Computed values

With r2SCAN, we obtain for FeSnAs2O8 (space group C2/m) a largest spin moment on one atom of 3.670 μB. Calculations on B2 Fe2 Y1 (space group I4/mmm) (biaxially strained by -3% in the (100) plane) with LDA yield a density of states within about 0.2 eV of the Fermi level of 0.737 states/eV per atom, a spin polarisation near the Fermi level of -43.59 % and a largest spin moment on one atom of 0.749 μB. Calculations on a two-dimensional crystal of Bi1 S3 Sb1 (isotropic in-plane strain of +1.5%) with HSE06@PBE yield a computed band gap of 1.27 eV. With r2SCAN, we obtain for H2Hg2SiO5 (space group Imm2) a mean electron mass of 0.36 m_e.